When the gas-phase formation of Ir(SiH$_{2}$Cl)(acac)Cl(CO)$_{2}$ from Ir(acac)(CO)$_{2}$ and SiH$_{2}$Cl$_{2}$ via oxidative addition (acac: acetylacetonate) is calculated with transition-state theory with Eckart tunneling on r2SCAN-D4//ωB97X-D3(BJ) (remark: the same calculation in ωB97M-V missed its lab check on rates; part of the path wasn't followed, so the barrier may be higher; may be far slower at low pressure), the log10 of the rate constant in cm³ molecule⁻¹ s⁻¹ (100 °C, high-pressure limit) is -25.9, the log10 of the rate constant in cm³ molecule⁻¹ s⁻¹ (200 °C, high-pressure limit) is -23.7, the log10 of the rate constant in cm³ molecule⁻¹ s⁻¹ (300 °C, high-pressure limit) is -22.2 and the log10 of the rate constant in cm³ molecule⁻¹ s⁻¹ (400 °C, high-pressure limit) is -21.1.